Simulation summary

Formula & Space group & Theory & Result & lab value \\
\hline
YHf3N3 & R-3m, No. 166 & r²SCAN & mass per unit volume 11.26 g/cm3; formation energy with respect to competing phases 27 meV atom⁻¹; crystal binding energy relative to isolated atoms 7.05 eV per atom; density of states at the Fermi energy 0.42 per eV per atom & - \\
CoB2O4 & C2/c, No. 15 & r2SCAN+U & mass per unit volume 4.35 g/cm3; formation energy with respect to competing phases 47 meV atom⁻¹ & - \\
Ag2PaSbO6 & R3, No. 146 & r²SCAN & mass per unit volume 7.56 g/cm3; formation energy with respect to competing phases 121 meV atom⁻¹; crystal binding energy relative to isolated atoms 4.99 eV per atom & - \\
SrMnGeO5 & C2/m, No. 12 & r2SCAN+U & mass per unit volume 5.27 g/cm3; formation energy with respect to competing phases 1 meV atom⁻¹ & - \\
Zn3InAlN4 & Pca21 & r²SCAN & mass per unit volume 5.98 g/cm3; formation energy with respect to competing phases 42 meV atom⁻¹; crystal binding energy relative to isolated atoms 3.64 eV per atom; density of states at the Fermi energy 0.01 per eV per atom & - \\
Bi2O3 & Cm & r2SCAN+rVV10 & mass per unit volume 8.46 g/cm3; crystal binding energy relative to isolated atoms 3.88 eV per atom & Bi2O3 (P21/c): cohesive energy 1735.6 kJ/mol, or 3.5977 eV per atom (298.15 K, enthalpy of atomisation at 298 K); Bi2O3 (bismite, P21/c): density 9.37 g/cm³ \\
Sc2GeSe5 & P1 & r2SCAN+rVV10 & mass per unit volume 4.67 g/cm3; formation energy with respect to competing phases 23 meV atom⁻¹; crystal binding energy relative to isolated atoms 4.58 eV per atom & - \\
ZrNiP2 & P4/nmm, No. 129 & r²SCAN & mass per unit volume 6.07 g/cm3; formation energy with respect to competing phases 26 meV atom⁻¹; crystal binding energy relative to isolated atoms 5.30 eV per atom; density of states at the Fermi energy 0.26 per eV per atom & - \\